Calculated properties

| Formula | Space group | Case | Theory | Remark | Result |
|---|---|---|---|---|---|
| aqueous cleavage of the Ti-N bond of Ti(OOH)(OH)2-NHTi(OH)3 (a cluster model of titanium nitride in peroxide) by OH⁻ | - | microsolvated by 3 additional H2O, c(etchant) = 1 mol/L, bond hydrolysis | PBE0-D3(BJ)/SMD//B3LYP-D4 | this method missed its lab check; the metal has fewer neighbors than in many solids, so may react far more easily than its film; the metal may hold too few waters; ωB97M-V's barriers on metals are below measured ones; forms with a further bridge, which can be much lower, were left out | Gibbs free energy of activation ΔG‡ at 25 °C for the greatest climb from the reactants or any previously reached minimum 13.4 kJ mol⁻¹; decadic logarithm of the Eyring–Polanyi rate per bond in s⁻¹ at 25 °C with etchant at 1 mol dm⁻³ 10.4 |
| a single Zr adatom at an A step (with a square microfacet) of Rh(111) | - | - | r2SCAN+rVV10 | this method missed its lab check on metal adatoms; the slab's magnetism may be an artefact | adatom binding energy at the foot of the step, relative to the free atom (negative if bound) -8.588 eV |
| decomposition of surface-bound N2H4 to surface-bound NH2NH and H on Mo(110) with 1.1 coadsorbed C6H6 per nm² | - | surface cell area 1.75 nm² | rev-vdW-DF2 | this method missed its lab check on clean surfaces' barriers; the clean surface's cell may differ in width | transition-state energy relative to that on the clean surface, both referenced to the gas phase 0.10 eV |
| hydroxylated monoclinic HfO2(-111) with 2.3×10¹⁴ cm⁻² terminal and 2.3×10¹⁴ cm⁻² bridging OH groups | - | reaction O-Zr(C5H5)(NMe2)2* + H2O → O-Zr(C5H5)(NMe2)(OH)* + HNMe2 (co-reactant's ligand exchange; following O-H* + ZrCp(NMe2)3 → O-Zr(C5H5)(NMe2)2* + HNMe2; the grafted Zr is bonded to two O of the surface), 1.31 nm² surface cell | transition-state theory on RPBE//r2SCAN+rVV10 | r2SCAN+rVV10 missed its lab check on barriers; a higher saddle may lie on the way; the barrier may be largely the molecule's release from another site | decadic logarithm of the rate per available site in 1/s, from the gas phase over the barrier, at 1 Torr and 300 °C -10.6; decadic logarithm of the rate per available site in 1/s, from the gas phase over the barrier, at 1 Torr and 400 °C -8.8; log10 of the rate constant in s⁻¹ from the adsorbed state at 100 °C -12.8; log10 of the rate constant in s⁻¹ from the adsorbed state at 200 °C -7.4; log10 of the rate constant in s⁻¹ from the adsorbed state at 300 °C -3.9; log10 of the rate constant in s⁻¹ from the adsorbed state at 400 °C -1.4 |
| O2Si | P42/mnm | brittle cleavage parallel to the (001) crystallographic plane, rutile structure, cleaved between atomic layers 1.33 Å apart, both surfaces terminated by Si and O | r2SCAN+rVV10 on r2SCAN geometries | not checked against measurements; may depend on the slab's thickness | work of cleavage into two relaxed (1×1) surfaces 6.38 J/m^2 |
| V_Ga near the interface of SiO2 on the polar faces of Al0.25Ga0.75N | - | 3.2 Å into the Al0.25Ga0.75N from interface 1, the metal face, (0001), of Al0.25Ga0.75N against SiO2, site bonded to 4 N | TASK | one site in one model; shallow levels aren't counted; a broken-symmetry spin state | preferred charge state in the p-type limit (Fermi level at the Al0.25Ga0.75N VBM) 1 e; most stable defect charge when the Fermi energy is at the bottom of the Al0.25Ga0.75N conduction band -3 e |
| reaction Ir(C2H4)2(acac)* → Ir(C2H4)(acac)* + C2H4* on Ir(111) precovered with 5.0 C2H5 per nm² | - | 1.61 nm² cell, acac: acetylacetonate | harmonic transition-state theory on rev-vdW-DF2 | this method missed its lab check on clean surfaces' barriers; DFT didn't follow the whole path; may be too fast, as any rise to the separated fragments isn't counted | log₁₀ of the forward rate constant kf (s⁻¹) at 200 °C -6.5; log₁₀ of the forward rate constant kf (s⁻¹) at 300 °C -3.0; log₁₀ of the forward rate constant kf (s⁻¹) at 400 °C -0.4 |
| lone W adatom on an Cr-doped W(110) surface (1/4 of top-layer sites substituted) | - | - | r2SCAN+rVV10 | this method missed its lab check on metal adatoms; the slab's magnetism may be an artefact; the added element's arrangement is assumed | Eb of the adatom relative to the free atom (negative = bound) -7.130 eV |
| SnF4(001) | - | reaction Sn* + 4 F* + 3 Ga(NMe2)3(g) → Sn vacancy + SnF(NMe2)3(g) + 3 GaF(NMe2)2(g) at a top Sn atom (originally bonded to 6 F), 1.65 nm² cell | RPBE//r2SCAN+rVV10 | r2SCAN+rVV10 missed its lab check on which materials etch | overall reaction energy per removed atom 0.65 eV |
| amorphous In-Ga mixed oxide with a molar In-to-Ga ratio of 1:2 | - | Ga atom (bonded to 4 O at 1.82 to 1.89 Å), no defects, quench #7 | r2SCAN with semicore states | such values missed their lab check; a learned potential made the glass | ⁷¹Ga NMR quadrupolar coupling parameter C_Q -15.8 MHz |
| otherwise pristine Si(001)(2×1) | - | reaction CH3* → CH2* + H* (decomposition of an adsorbed fragment; the group's H moves to a surface Si atom that is bonded to its site, and its C atom bonds to a surface Si atom that is bonded to its site) at neighbouring atoms of two dimers in one row (Si-CH3 and Si-H), 2.36 nm² supercell | rev-vdW-DF2//r2SCAN+rVV10 | not checked against measurements; a state with two lone dangling bonds may have a lower, spin-polarized form | ΔE_rxn (product minus reactant energy) 0.26 eV |
| BiSbTe3 | P2/m | point defect Li(i), chemically ordered alloy | DD-RSH-CAM | a lower state may be missing; this method missed its lab check | highest stable charge state 1 e; lowest stable charge state q 0.00 e |
| WO2(OH)-OWO2OH + H2C2O4 W-O bond-cleavage step in water, on a cluster model of WO3 | - | 3 additional explicit waters, etchant concentration 1 mol/L, via initial coordination of the entering group to the metal | LC-ωPBE-D3(BJ)/SMD//B3LYP-D4 | this method missed its lab check; includes the metal's uptake of water; the metal may hold too few waters; forms with a further bridge, which can be much lower, were left out | free energy of the pre-reaction complex with respect to the isolated reactants at 25 °C -31.2 kJ mol⁻¹; G(TS1) − G(separated reactants) for W–O formation at 25 °C -19.2 kJ mol⁻¹; G_rel of the 1st intermediate (intact bond, new metal-bound group other than H2O, T = 25 °C, referenced to separated reactants) -39.6 kJ mol⁻¹; second-intermediate free energy referenced to the free reactants (bond not yet broken, entering group other than water bonded to the metal, 25 °C) -66.3 kJ mol⁻¹; Gibbs energy ΔG of the W–O bond-breaking transition state TS3 at 25 °C referenced to infinitely separated reactants -26.5 kJ mol⁻¹; relative free energy of the product complex (PC) at 25 °C, with the sum of the isolated reactants set to zero -45.0 kJ mol⁻¹ |
| bare α-Al2O3(1-102) | - | ordered monolayer of the phosphonic acid C12H27O3P (R-PO(OH)2 → RPO3H* + H*, R = dodecyl, H* on a surface anion) | BEEF-vdW on rev-vdW-DF2 geometries | this kind of calculation missed its lab check; at one density or more, protons moved, so the layer isn't quite the equation's product | more stable of the coverages 2.74 and 4.11 by energy per molecule 2.74 molecules/nm² |
| hydroxylated monoclinic ZrO2(-111) surface (4.5 bridging OH/nm²) | - | C atom (bonded to 2 H, C and S) of intact adsorbed BuSH, adsorbate coverage of 0.75 per nm² | r2SCAN on r2SCAN+rVV10 geometries | at best metastable, as a reacted form is lower; a bond of the surface opens | C Bader charge (ground state) -0.08 e; final-state Bader charge of C, including the core-hole charge -1.07 e; number of electrons gained by the adsorbate on core-hole formation from Bader analysis, which overestimates the charge transfer 0.16 |
| short-circuited NiAl(001)/Ga0.67Sc0.33N(0001)/NiAl(001) capacitor with a wurtzite film and Al-terminated electrodes | - | N = 8 cation planes, zigzag-chain ordering of the minority cation, NiAl (CsCl type) strained to the film, sharp interfaces, monodomain, planes counted along P | r2SCAN+rVV10 | not checked against measurements | polar cation–anion offset (out of plane, cation plane no. 1) 0.63 Å; polar cation–anion offset (out of plane, cation plane no. 2) 0.61 Å; polar cation–anion offset (out of plane, cation plane no. 3) 0.61 Å; polar cation–anion offset (out of plane, cation plane no. 4) 0.60 Å; polar cation–anion offset (out of plane, cation plane no. 5) 0.61 Å; polar cation–anion offset (out of plane, cation plane no. 6) 0.61 Å |
| amorphous In-Ga-Zn oxide (In:Ga:Zn = 3:1:1) | - | O atom (bonded to 2 In, 1 Ga and 1 Zn; to 2 In and 1 Zn without the defect; 1.64 Å from the defect) at an O vacancy with one H 3.9 Å away (charge -1; as H on metal; the missing O was bonded to 2 In and 1 Zn; the metals nearest to the vacant site are Ga at 1.1 Å, Zn at 1.8 Å, Zn at 2.0 Å, In at 3.3 Å and Zn at 3.4 Å) | DFT (r2SCAN) | such values missed their lab check; a learned potential made the glass; it may ionize in a larger cell; metals trap two of the electrons, and in HSE06 such forms are almost never as stable as charge +1 | ¹⁷O QCC (C_Q) -2.66 MHz; η (EFG) 0.46 |
| LiF (100) surface | - | reaction Li(SCH3)* → Li vacancy + Li(SCH3)(g) at a top Li atom (originally bonded to 5 F), 1.18 nm² surface cell | RPBE//r2SCAN+rVV10 | not checked against measurements | energy to desorb the etch product 2.28 eV |
| loss of one H atom from adsorbed CH3C(CH3)NC(CH3)NCH(CH2)CH2 to the surface, forming CH3C(CH2)NC(CH3)NCH(CH2)CH2* and H*, on Al-terminated NiAl(100) | - | - | r2SCAN+rVV10//rev-vdW-DF2 | the same calculation in rev-vdW-DF2 missed its lab check | activation barrier relative to the adsorbed reactant 1.32 eV |
| interstitial O near the interface of amorphous HfO2 on amorphous InGa3Zn2O8 | - | 4.1 Å into the amorphous HfO2 from interface 2, bonded to 2 Hf + 1 O at charge 0, bonded to 5 Hf at charge -2, Fermi level at the VBM of amorphous InGa3Zn2O8, against O2 molecules | DFT (r2SCAN) | one site in one model; its depth differs with its charge; not checked against measurements | defect formation energy in charge state -1 2.09 eV |
| the aqueous equilibrium [Ru(C3H2O4)2(H2O)2]⁻ + C3H2O4²⁻ ⇌ [Ru(C3H2O4)3]³⁻ + 2 H2O | - | ligand, in any protonation state: malonate | r2SCAN-D4/SMD//B3LYP-D4 with no outer waters | the same calculation in ωB97M-V/SMD missed its lab check; the method's mean absolute error on like measurements is 10.1 log units | log10 of the complex formation constant at 25 °C 13.8 |
| gaseous IrCp(CO)(NCMe)⁺ | - | doublet, rearranged, cation of: (acetonitrile)(carbonyl)(cyclopentadienyl)iridium | ωB97X-D3(BJ) | - | Hirshfeld charge on Ir 0.21 e; Hirshfeld spin population on the Ir atom 0.54 |
| Si(OH)F2-CH2SiH3 (SiC or SiCO model cluster), Si-C bond cleavage by two HF in water | - | 3 additional explicit solvent waters, etchant standard state 1 mol/L, etchant pieces together from the start, second alternative route, associative | ωB97M-V/SMD//B3LYP-D4 | this method missed its lab check | Gibbs free energy of activation ΔG‡ at 25 °C for the greatest climb from the reactants or any previously reached minimum 148.2 kJ mol⁻¹ |
| fluorinated hexagonal La2O3(0001) model with F, restructured, after 0.8 O per nm² were each replaced by 2 F | - | reaction O(surface) + 2 HF(g) → 2 F(surface) + H2O(g), 1.20 nm² surface cell | r2SCAN+rVV10 | not checked against measurements | average reaction energy from zero to this coverage -1.95 eV |